Formula	Case	Method	Remark	⁴⁷Ti anisotropic hyperfine coupling b (A∥ = a + 2b) [MHz]
MgO	(Ga_Mg + Ti_Mg) complex, charge -1, spin 1, about C2v symmetry, nucleus: Ti with 6 O at 2.16 to 2.28 Å, part of the defect and with the most spin	DD-PBE0 on HSE06 geometries	transition-metal guests' couplings missed their lab check; the orbital term is left out, and may be large	-7.41
zircon-type HfSiO₄	(Ti_Hf + Hᵢ) complex, charge 0, spin 1/2, about C1 symmetry, nucleus: Ti with 8 O at 2.03 to 2.33 Å, part of the defect and with the most spin	HSE06 hybrid DFT	transition-metal guests' couplings missed their lab check; the orbital term is left out, and may be large	18.7
monoclinic Ga₂O₃	point defect Ti_Ga, charge 0, spin 1/2, on the Ga site with 6 O at a mean 2.00 Å, about Cs symmetry, nucleus: Ti with 6 O at 1.96 to 2.14 Å, part of the defect and with the most spin	r²SCAN on HSE06 geometries	transition-metal guests' couplings missed their lab check; the orbital term is left out, and may be large; in a test radical the isotropic part was over 25% off the all-electron value	15.7
rutile TiO₂	point defect Ta_Ti, charge 0, spin 1/2, about C2v symmetry, nucleus: Ti with 6 O at 1.86 to 2.03 Å, 2.86 Å from the atom with the most spin, the higher in isotropic coupling's size of 2 such	DD-PBE0 on HSE06 geometries	hardly checked against measurements for such a metal; the defect's images may have set the spin's place; the orbital term is left out, and may be large	-1.48